DFT results

1. densified amorphous SiO2, reaction Si-O + HCl → Si-Cl + H-O of one molecule with one Si-O bond, at one 1.65 Å bond picked for a low transition state, with the attacked Si bonded to 4 O, and the leaving O to 2 Si at an angle of 116° to the bond: rev-vdW-DF2 on r2SCAN+rVV10 geometries (remark: not checked against measurements; the glass is a bond-switching model) relative energy ΔE of the reactant complex (free gas + empty glass = 0) -0.34 eV
2. non-crystalline In–Ga–Zn oxide with [In]:[Ga]:[Zn] = 1:4:1, O atom (bonded to 3 Ga at 1.86 to 1.99 Å), non-defective cell, melt-quench realization 5: LAK on r2SCAN geometries (remark: such values missed their lab check; a learned potential made the glass) electric quadrupole coupling constant C_Q of the O-17 nucleus 5.13 MHz
3. m-ZrO2, Mg_Zr–Si_Zr center, charge -2, C1 symmetry, local vibrational mode: the highest of 3: PBEsol at r2SCAN's lattice (remark: its lab check passed, but had no case like this; the structure may be metastable in r2SCAN) harmonic wavenumber 888 cm^-1
4. OH/H-terminated Si0.5Ge0.5(100) (OH on Si and H on Ge in each dimer, alternating sides of the row), etch step (*Ge)2(*GeH)Si(OH) + H2O(g) + H2O(g) → (*Ge)(*GeH)Si(OH)2 + *GeH + H2O(g) (H2O breaking the Si-Ge back bond, with a second H2O as the proton's relay), Si site, starting coordination 1 O (1.66 Å) + 3 Ge (2.39, 2.39, 2.46 Å), rupture of the 2.39 Å bond, lateral cell area 1.22 nm²: rev-vdW-DF2//r2SCAN+rVV10 (remark: r2SCAN+rVV10 missed its lab check on barriers; one random arrangement of the alloy) activation energy from the adsorbed state 1.51 eV, E_TS (relative to separated reactants) 0.24 eV, E(TS) − E(adsorbed products) 1.06 eV
5. single Sb adatom at a close-packed step of fcc Co(100): transition-state theory on RPBE (remark: the same calculation in r2SCAN+rVV10 missed its lab check on barriers) jump rate per path over the step edge to the lower terrace at 25 °C 0.00095 s⁻¹, jump rate per path over the step edge to the lower terrace at 100 °C 1.2 s⁻¹, jump rate per path over the step edge to the lower terrace at 250 °C 3900 s⁻¹, jump rate per path over the step edge to the lower terrace at 400 °C 340000 s⁻¹
6. reaction of the HF2⁻ anion with SiF3–OSi(OH)3 (model compound for SiO2) that cleaves the Si–O linkage in water, 2 additional explicit water molecules, 1 M etchant, associative mechanism: LC-ωPBE-D3(BJ)/SMD//B3LYP-D4 (remark: this method missed its lab check; the change with temperature is unreliable) log10 of the per-bond transition state theory rate in s⁻¹ at 80 °C in 1 M etchant 8.1
7. antipolar orthorhombic (Pbca) ZrO2 with Ga on 6.25% of the cation sites and compensating vacancies on 1.56% of the O sites, clamped to the polar phase's (001) plane at 0% biaxial strain, in its own lowest orientation, one quasi-random Zr30Ga2O63 cell: HSE06 on r2SCAN+rVV10 geometries (remark: not checked against measurements) film energy relative to the polar orthorhombic phase (Pca2_1) film 13.3 meV per formula unit
8. clean InSb(110) surface, reaction In(CH3)3(g) → In(CH3)2* + CH3* (dissociative adsorption; In(CH3)2 goes to the Sb atom and CH3 to the In atom) at two bonded surface atoms (bare In and bare Sb), slab model with a 1.80 nm² lateral cell: rev-vdW-DF2//r2SCAN+rVV10 (remark: not checked against measurements) adsorption energy before reaction (negative if bound) -0.60 eV, energy of reaction, from isolated reactants to product -1.08 eV
9. luzonite Ga0.75Al0.25As (P-43m), Cu_Al, chemically ordered alloy: r2SCAN QTAIM charge of the Cu atom with the defect in the -2 charge state 0.19 e
10. non-crystalline ZrSiO4, one N2 molecule, at one cell's bottleneck, in a ring of 5 Zr, 4 Si and 9 O atoms, centred 1.87 Å from the nearest atom of the undisturbed glass, closest contact N to O 2.45 Å, at the transition state: r2SCAN+rVV10 (remark: a learned potential made the glass; bonds of the glass change) harmonic wavenumber ν̃ of the highest-frequency guest mode in a rigid glass matrix 2490 cm^-1, 2nd highest guest harmonic frequency in the frozen-host approximation 300 cm^-1, 3rd highest harmonic normal-mode frequency of the gas species with the glass network fixed 240 cm^-1, 4th highest harmonic frequency of the guest (host atoms fixed) 210 cm^-1, 5th highest harmonic frequency of the guest (host atoms fixed) 130 cm^-1
11. gas-phase abstraction Ti(N(CH3)2)3Cp + CH3 → Ti(CH3NCH2)(N(CH3)2)2Cp + CH4: ωB97X-D3(BJ) Hirshfeld stockholder charge on the first product's titanium atom 0.32 e, r(C–H) for the bond formed in the second product 1.10 Å, second-product Mayer bond order for the newly created C–H bond 1.00, Hirshfeld partial charge q(C) in the second product -0.17 e
12. GaN(0001) partially Cl-terminated, 3 Cl to every 4 top-layer Ga, one impact of a neutral 35 eV Ar atom, perpendicular impact 0.1 Å from the topmost atom (Cl), trajectory 0.13 Å from Cl at +2.1 Å relative to the top and 0.40 Å from Ga at the top, substrate T = 0 K, depth referenced to the highest host atom, negative values above it: r2SCAN molecular dynamics (remark: one trajectory, not a mean) instantaneous projectile kinetic energy (t = 1 fs) 35.02 eV, instantaneous projectile kinetic energy (t = 6 fs) 34.95 eV, instantaneous projectile kinetic energy (t = 11 fs) 33.88 eV, instantaneous projectile kinetic energy (t = 16.3 fs) 26.82 eV, instantaneous projectile kinetic energy (t = 21.5 fs) 9.59 eV, instantaneous projectile kinetic energy (t = 26.1 fs) 1.12 eV
13. surface reaction SiI3OH* → SiI3* + OH* on tetragonal MoSi2(110) (Mo/Si termination): r2SCAN+rVV10//rev-vdW-DF2 (remark: not checked against measurements) reaction energy relative to isolated adsorbed species, without coadsorbate interactions 0.03 eV
14. HF attack on a Si(GeH3)(OH)2-GeH3 cluster representing SiGe with Si–Ge bond rupture in aqueous medium, 2 additional explicit water molecules, 1 M etchant, associative mechanism: PBE0-D3(BJ)/SMD//B3LYP-D4 (remark: this method missed its lab check; in ωB97M-V/SMD it lies below a neighboring minimum, so is no barrier from that side) TS3 Gibbs energy vs. free reactants (2 H transfers, 25 °C) 47.6 kJ/mol
15. NH3 adsorbed on the (10-15) surface of ruthenium precovered with 1.2 dmbd per nm², 1.69 nm² cell, dmbd: 2,3-dimethylbutadiene: RPBE//rev-vdW-DF2 (remark: the same calculation in rev-vdW-DF2 missed its lab check on clean surfaces) adsorption energy (negative values indicate binding) -0.70 eV
16. otherwise H-covered Ge(001)-2×1, reaction AsH2C(CH3)3(g) → AsHC(CH3)3* + H* (dissociative adsorption; AsHC(CH3)3 goes to the Ge atom and H to the Sn atom) at the two atoms of one dimer (bare Ge and bare Sn), 2.56 nm² cell: HSE06-D3(BJ)//r2SCAN+rVV10 with a ωB97M-V cluster correction (remark: r2SCAN+rVV10 missed its lab check on barriers) activation energy from the adsorbed state 1.23 eV, TS energy vs. separated reactants -0.17 eV, activation energy for the back reaction 1.62 eV
17. oxidation of the Ge–Si bond in Ge(OH)3-SiH3 (a cluster model of SiGe) by aqueous H2O2 in the presence of NH3, 1 mol dm⁻³ preassociated etchant, 3 further water molecules treated explicitly, oxidation in more than one elementary step: ωB97M-V/SMD//B3LYP-D4 (remark: this method missed its lab check; no saddle was found, so a constrained structure stands in for it) Gibbs free energy change ΔG on going from the separated reactants to the second TS (Ge–Si scission) at 25 °C 26.7 kJ/mol
18. amorphous In-Ga-Zn oxide (In:Ga:Zn = 1:3:2), O atom (bonded to 1 In, 1 Ga and 2 Zn; 2.74 Å from the defect) at interstitial H (charge -1; as H on metal; nearest metals Ga at 1.8 Å, In at 1.9 Å, Ga at 3.1 Å, Ga at 3.3 Å and Ga at 3.3 Å): HSE06 on r2SCAN geometries (remark: such values missed their lab check; a learned potential made the glass; usually not the lowest form at this charge; includes a lasting rearrangement of the glass) electric quadrupole coupling constant C_Q of the O-17 nucleus -2.04 MHz
19. H interstitial at Si3N4/polar GaN interfaces, Si3N4/GaN(000-1) (N face) interface 2, 4.9 Å into the GaN, 1 N bonded at q = +1, 3 Ga bonded at q = -1: HSE06 (remark: one site in one model; one charge is only metastable; this method missed its lab check; includes rebonding) configuration coordinate displacement ΔQ for the +1/0 transition 7.4 amu^½ Å
20. one Mo adatom at the A step of Al(111), the step with a square microfacet: PBEsol (remark: a lower site may have been missed; the adatom is metastable, as it's lower once it enters or rearranges the surface) adatom energy at the step bottom relative to the terrace -1.596 eV
21. Ge4Se3S (P-1), Sb on Ge's site, an ordered alloy, on the 2i site with 1 S + 2 Se neighbours at a mean 2.53 Å: HSE06 (remark: this method missed its lab check) (+/-) defect level above the top of the valence band 1.15 eV, (+/-) defect level below the bottom of the conduction band 0.32 eV
22. amorphous Ru80P20 with one added K atom, largest interstitial voids as initial sites, relaxed, arithmetic mean over sites: RPBE on r2SCAN geometries (remark: not checked against measurements; a learned potential made the glass; a lower path may be missing) solution energy at the saddle point of the lowest-barrier hop, relative to bulk K 5.90 eV
23. Pca2₁ Hf0.5Zr0.5O2 with 3.12% Sr on cation sites, compensated by vacancies on 1.56% of O sites, (001)-oriented film at +1% epitaxial strain, biaxial, one Zr16Hf15SrO63 special quasirandom structure, uniform switching in which polar layers become spacers and vice versa: HSE06 on r2SCAN+rVV10 geometries (remark: not checked against measurements; may be too low, as this method's own top may lie elsewhere) switching barrier E_b 18.7 meV per formula unit
24. the gas-phase ligand exchange Sc(Me-amd)Cp2 + Si2H6 → ScHCp2 + CH3NC(CH3)N(CH3)SiH2SiH3, Me-amd: N,N'-dimethylacetamidinate: r2SCAN-D4//ωB97X-D3(BJ) (remark: not checked against measurements) relative enthalpy ΔH of the singlet TS in step 2 of 2 at 298 K (separated reactants as zero) 55.1 kJ/mol
25. bare (0001)-oriented β-Si3N4 surface, Si atom (bonded to H and 3 Cl, and to N of the surface) of intact adsorbed SiHCl3, surface coverage 0.67 nm⁻²: r2SCAN+rVV10 (remark: the surface is metastable, as it has a lower form; at best metastable, as a reacted form is lower) bond distance R(Si–H) 1.47 Å, Si-Cl bond length (min) 2.22 Å, longest Si-Cl bond distance 2.34 Å, bond length between adsorbate Si and surface N 1.70 Å, height z (z = 0 at the top heavy atom of the adsorbate-free surface) 1.4 Å
26. LaCl3 (10-10) surface, reaction LaBr2* + Cl* + HBr(g) → LaBr3* + HCl(g) at a top La atom (originally bonded to 8 Cl), periodic surface cell, 1.96 nm² in area: HSE06-D3(BJ)//r2SCAN+rVV10 (remark: not checked against measurements) ligand-uptake reaction energy -0.10 eV
27. Si2 Ti1 (Cmcm), Rh_i: r2SCAN (remark: not checked against measurements) Rh defect formation energy (reference: elemental bulk Rh) 0.31 eV
28. Cu2O (Pn-3m), Na on Cu's site next to Na on Cu's site, charge 0: r2SCAN (remark: such values missed their lab check) O 1s ΔBE (initial state, defective minus perfect crystal, 2-atom average at 1.9 Å from the defect center) -0.69 eV, O 1s XPS binding energy shift from the pristine host (initial-state approximation, one atom 2.7 Å away from the defect center) -0.97 eV, O 1s XPS binding energy shift from the pristine host (initial-state approximation, one atom 2.8 Å away from the defect center) -0.98 eV, O 1s ΔBE (initial state, defective minus perfect crystal, 2-atom average at 4.1 Å from the defect center) -0.03 eV
29. non-crystalline In–Ga–Zn oxide with [In]:[Ga]:[Zn] = 5:1:6, O atom (neighbours In at 2.05 Å (which has 5 O), In at 2.07 Å (6 O), In at 2.08 Å (5 O)), defect-free, melt-quenched sample 5, broadened by 1 eV, energy scale aligned to the experimental peak of ZnO: r2SCAN with half a core hole (remark: such values missed their lab check; a learned potential made the glass) O K-edge onset energy (σ = 0.25 Mb) 531.19 eV, centroid energy of the O K-edge absorption spectrum between 528 and 548 eV 538.53 eV, oxygen K-edge absorption peak energy (1st of 4 peaks) 533.5 eV, E_peak (O K-edge XAS, 2nd of 4 peaks) 534.7 eV, O K-edge photoabsorption peak location (no. 3 of 4) 537.3 eV, energy position of peak 4 of 4 in the O K-edge X-ray absorption near-edge structure 539.9 eV
30. polar orthorhombic (Pca21) ZrO2 with Be on 3.12% of the cation sites and compensating vacancies on 1.56% of the O sites, (111) film at +2% biaxial strain, one quasi-random Zr31BeO63 cell, uniform polarization reversal through the tetragonal structure: PBEsol (remark: the same calculation in r2SCAN+rVV10 missed its lab check; real films switch at far lower fields) intrinsic coercive field for forward switching, from the steepest slope of the energy path 11.8 MV/cm, E_c (intrinsic, max. path slope, backward) 8.9 MV/cm
31. wurtzite AlN (P63mc), Sc on Al's site next to a vacancy of N, charge 0, spin 1/2, about Cs symmetry, nucleus: Al with 4 N at 1.87 to 1.90 Å, 5.35 Å from the atom with the most spin, mean of 2 alike: HSE06 (remark: the isotropic part lacks core polarization) isotropic hyperfine parameter a for ²⁷Al 22.8 MHz, ²⁷Al anisotropic hyperfine constant b (A∥ = a + 2b) 1.60 MHz
32. O-site N near the a-Al2O3/a-InGaZn4O7 interface, within a-InGaZn4O7, 2.2 Å beyond interface 1, first shell of 4 Zn: HSE06 (remark: one site in one model) total spin magnetic moment (q = +3) 2 μ_B, minimum bond length at the N atom (N–O bond), charge state +3 1.222 Å, IAO-based partial atomic charge on N at total charge +3 -0.42 e, peak single-atom spin from Hirshfeld population analysis, on N, in the +3 charge state 0.92 μ_B